DFT results

Q: What does DFT-PBEsol give for SrLa₃Li₂ [P4/mmm]?
A: The V/N is 32 Å^3/atom.

Q: What does mBEEF give for a neutral Y vacancy in LaY2In6 [P6/mmm] (27-atom cell, from the pure elements) (remark: doubtful: it includes the strain energy of another functional's geometry)?
A: The E_form is 2.4 eV.

Q: What does DFT-PBEsol give for S substituting for Se in ScAgSe2 [P-421m] (1 in 16)?
A: The computed maximum gap around the Fermi energy is 0.584 eV and the computed HOMO-LUMO energy gap ΔEHL is 0.584 eV.

Task: estimate the rVV10 result for a neutral S vacancy (site 1 of 4) in TiMo3S8 [Pmm2] (24-atom cell).
Answer: density of electronic states g(E) within roughly 0.4 eV on either side of the Fermi level 0.253 states/eV per atom

Q: What does DFT-r2SCAN give for Zr₂IrPtGaAl [Amm2]?
A: The density of electronic states g(E) within roughly 0.4 eV on either side of the Fermi level is 0.651 states/eV per atom and the excess enthalpy over a mechanical mixture of P6̄m2 Zr₂Pt₂GaAl and P6̄m2 Zr₂Ir₂GaAl is 0.934 meV per atom.

Q: What does PBEsol+DMFT give for Ge at the Fe position (GeFe) (next to 8 Fe) in Fe₁₁Si₅ [Pm3̄m] (1-in-22 replacement)?
A: The highest long-lived on-site d-electron moment in the paramagnetic (PM) phase is 2.373 Bohr magnetons and the max. d-shell μ_inst is 2.626 Bohr magnetons.

Task: estimate the SCAN+rVV10 result for In substituting for Cd in FrCdCl3 [Pm-3m] (1 in 8).
Answer: computed maximum gap around the Fermi energy 1.829 eV and computed HOMO-LUMO energy gap ΔEHL 0.000 eV

Task: estimate the DFT-HSE06 result for the wurtzite MnSe (101̄0) surface (14.3 Å thick layer) (remark: not the ground state).
Answer: E_vac − E_CBM 3.5 eV

Task: estimate the OFR2 result for VMo3Ga2C2 [P3m1].
Answer: density of electronic states g(E) within roughly 0.4 eV on either side of the Fermi level 0.613 states/eV per atom

Q: What does vdW-DF3-opt1 give for the Hf₂TiC₂ (001) surface [C2/m] (11.7 Å thick layer)?
A: The density of electronic states g(E) within roughly 0.2 eV on either side of the Fermi level is 0.513 states/eV per atom.

Q: What does DFT-r2SCAN give for the NaHS (112̄0) surface [R3m] (6.6 Å thick layer)?
A: The E_vac − E_CBM is 1.8 eV.

Q: What does OFR2 give for MoRh₆Ga [P4/mmm]?
A: The computed electronic band gap is 0.0 eV.